DFT results

| Crystal | System | Functional | Remark | Result |
|---|---|---|---|---|
| non-crystalline In–Ga–Zn oxide with [In]:[Ga]:[Zn] = 5:1:6 | O atom (bonded to 1 In and 3 Zn; 3.29 Å from the defect) at interstitial H (charge -1; as a hydroxyl; nearest metals Zn at 2.4 Å, In at 2.6 Å, In at 2.8 Å, In at 2.9 Å and In at 3.1 Å) | LAK on r2SCAN geometries | such values missed their lab check; a learned potential made the glass; metals trap two of the electrons, and in HSE06 such forms are almost never as stable as charge +1; includes a lasting rearrangement of the glass | C_Q(¹⁷O) -1.32 MHz |
| amorphous Ga-Zn oxide (Ga:Zn = 2:1) | O atom (bonded to 1 Ga and 2 Zn at 1.81 to 2.01 Å), defect-free, quenched sample 2 | r2SCAN | such values missed their lab check; a learned potential made the glass | C_Q(¹⁷O) 3.34 MHz; EFG asymmetry parameter η 0.59 |
| amorphous In-Zn-O with In:Zn = 1:3 | O atom (bonded to 1 In and 3 Zn; to 1 In and 4 Zn without the defect; 3.83 Å from the defect) at interstitial H (charge -1; as H on metal; nearest metals In at 2.0 Å, In at 2.1 Å, Zn at 2.4 Å, Zn at 2.6 Å and Zn at 2.7 Å) | r2SCAN | such values missed their lab check; a learned potential made the glass; usually not the lowest form at this charge | C_Q(¹⁷O) 2.07 MHz; EFG asymmetry parameter η 0.66 |
| low-density amorphous structure of InGaZnO₄ at 5.53 grams per cubic centimetre | O atom (bonded to 2 In and 1 Ga at 1.84 to 2.13 Å), sample 4, generated by quenching, no defect introduced | r2SCAN | such values missed their lab check; a learned potential made the glass | C_Q(¹⁷O) 4.55 MHz; EFG asymmetry parameter η 0.38 |
| amorphous In-Ga-O with In:Ga = 1:1 | O atom (bonded to 2 In and 1 Ga at 1.83 to 2.20 Å), sample 2, generated by quenching, no defect introduced | r2SCAN | such values missed their lab check; a learned potential made the glass | C_Q(¹⁷O) 4.73 MHz; EFG asymmetry parameter η 0.17 |
| non-crystalline In–Ga–Zn oxide with [In]:[Ga]:[Zn] = 1:3:2 | O atom (bonded to 1 In, 1 Ga and 1 Zn at 1.81 to 2.17 Å), sample 1, generated by quenching, no defect introduced | HSE06 on r2SCAN geometries | such values missed their lab check; a learned potential made the glass | C_Q(¹⁷O) 5.01 MHz |
| non-crystalline In–Ga–Zn oxide with [In]:[Ga]:[Zn] = 2:1:1 | O atom (bonded to 2 In and 2 Zn at 1.89 to 2.19 Å), sample 4, generated by quenching, no defect introduced | LAK on r2SCAN geometries | such values missed their lab check; a learned potential made the glass | C_Q(¹⁷O) 1.35 MHz |
| non-crystalline In–Ga–Zn oxide with [In]:[Ga]:[Zn] = 2:1:3 | O atom (bonded to 1 In and 3 Zn; 3.69 Å from the defect) at interstitial H (charge +1; as a hydroxyl; nearest metals Zn at 2.3 Å, Zn at 2.3 Å, Zn at 2.7 Å, Zn at 2.7 Å and Ga at 2.8 Å) | r2SCAN | such values missed their lab check; a learned potential made the glass | C_Q(¹⁷O) 4.75 MHz; EFG asymmetry parameter η 0.42 |